Nd₃TaO₇ (Cmcm) by DFT (r2SCAN) (remark: 4f levels left out) => ΔE_hull 7 meV per atom, density 7.63 g cm⁻³, formation energy E_f calculated with spin–orbit coupling (SOC) -3.567 eV atom⁻¹
CsSbH₂Br₈ (P1̄) by r2SCAN+rVV10 => electron effective mass along [11̄0] 0.82 mₑ, electron effective mass at 13° from [111̄] 16 mₑ, conduction-band effective mass at 19° from the c axis 43 mₑ
SrPd2Sb (R-3m) by DFT (r2SCAN) => Re(ε) at 633 nm -2.4, ε2 at 633 nm 11
HfPdAu₆ (C2/m) by DFT (r2SCAN) => DOS at EF with SOC 0.43 per eV per atom
Lu₂Ni₁₂P₇ (P6̄) by DFT (r2SCAN) => occupation n_5d per Lu atom 2.6, occupation n_4f per Lu atom 14, EF-referenced center of mass of the occupied Lu 4f partial DOS -4.89 eV, occupation n_3d per Ni atom 8.8, EF-referenced center of mass of the occupied Ni 3d partial DOS -2.53 eV, occupation n_3p per P atom 3.8
AgHg₂BSe₄ (I4̄) by DFT (r2SCAN) => r²SCAN bandgap excluding SOC 0.13 eV
Sr₃Al₂MoO₉ (P3̄m1) by DFT (r2SCAN) => Pugh's ductility index (B/G) 1.62, speed of sound (longitudinal) 7.65 km s⁻¹, vt 4.45 km s⁻¹, average sound speed v_avg 4.94 km s⁻¹, Debye temperature TD 655 K, theoretical minimum κL 1.8 W/(m K)
C₁₂H₁₀Cl₂HgN₂O₄ (P1̄) by r2SCAN+rVV10 => incompressibility 18 GPa
parakeldyshite (Na₂ZrSi₂O₇) (P1̄) by DFT (r2SCAN) => r²SCAN bandgap excluding SOC 5.42 eV
FrAsH (C2/m) by hybrid DFT (HSE06) => calculated Eg 1.04 eV
Sr₂CaPt₄Ge₃ (P4̄m2) by DFT (r2SCAN) => Drude plasma energy ħΩ_p 3.69 eV, rms Fermi velocity ⟨v_F²⟩^(1/2) 4.38 ×10⁵ m/s, ρ·λ 17.8 ×10⁻¹⁶ Ω m², minimum unscreened plasma frequency 3.11 eV, plasma frequency along the direction where it is highest 3.96 eV, ρλ product along the best axis 15.4 ×10⁻¹⁶ Ω m²
Y3Zn3Si2 (Cmcm) by DFT (r2SCAN) => formation energy from the elements -0.62 eV atom⁻¹
TiW (Cmmm) by DFT (r2SCAN) => cell volume per atom 16.2 Å^3/atom
Ho₂Ru₃Ge₅ (Ibam) by DFT (r2SCAN) => ⟨V_Bader⟩(Ho) 15.9 Å3, ⟨V_Bader⟩(Ru) 18.9 Å3, ⟨V_Bader⟩(Ge) 17.0 Å3
LuNi₄B (P6/mmm) by DFT (r2SCAN) => Re(ε) at 633 nm -5.7, ε2 at 633 nm 26
CuCrZrS₄ (P2) by r2SCAN shifted to the HSE06 gap => static refractive index n(0) 3.20, high-frequency dielectric constant 10.2, index of refraction at 589 nm 4.04, zero-frequency electronic birefringence Δn(0) 0.203, Δn at 589 nm 0.315, direct absorption edge (α = 1 μm⁻¹) 1.66 eV
Ga₂PaCl₈ (C2/m) by r2SCAN+rVV10 => net spin moment 0.09 Bohr magnetons per atom
Sn3PSe2 (I4/mmm) by r2SCAN+rVV10 => stiffness coefficient c11 108 GPa, stiffness coefficient c12 67.3 GPa, stiffness coefficient c13 15.8 GPa, stiffness coefficient c33 110 GPa, stiffness coefficient c44 13.1 GPa, stiffness coefficient c66 50.8 GPa
Rb₂HgSeBr₆ (I4/mmm) by r2SCAN+rVV10 => ΔE_hull 77 meV per atom, cohesive energy Ec 2.38 eV atom⁻¹, density 4.41 g cm⁻³, formation energy E_f calculated with spin–orbit coupling (SOC) -0.975 eV atom⁻¹
Ag₆SeF₅ (C2/m) by DFT (r2SCAN) => unscreened Drude plasma frequency ħω_p 1.84 eV, minimum unscreened ħω_p over polarizations 0.83 eV, lowest plasmon energy 1.03 eV, width of the transparent region above the plasmon frequency 0.15 eV, αs (opaque sample) 78 %, daylight transmittance of a 10 nm film 75 %
Ni4GeB (C2/c) by DFT (r2SCAN) => intensity reflection coefficient at 450 nm 44 %, intensity reflection coefficient at 550 nm 56 %, intensity reflection coefficient at 633 nm 60 %, intensity reflection coefficient at 650 nm 61 %
Hf₃MnIr₂ (Cmmm) by DFT (r2SCAN) => perceptual lightness L* 77, a* (CIELAB colour) 0.00, colour coordinate b* 0.00, chroma in the CIE L*a*b* colour space 0.00
Sc2(CN2)3 (R-3c) by DFT (r2SCAN) => occupation n_3d per Sc atom 1.3, barycentre of the filled part of the Sc 3d band referenced to the valence band edge Ev -3.29 eV, occupation n_2p per C atom 1.9, barycentre of the filled part of the C 2p band referenced to the valence band edge Ev -4.47 eV, occupation n_2p per N atom 4.0, barycentre of the filled part of the N 2p band referenced to the valence band edge Ev -3.08 eV
Ba₃MnMo₂O₉ (C2) by r2SCAN+U => opposite-spin valence band edge below the VBM 0.48 eV, energy of the other spin channel's band edge above the conduction band minimum 0.75 eV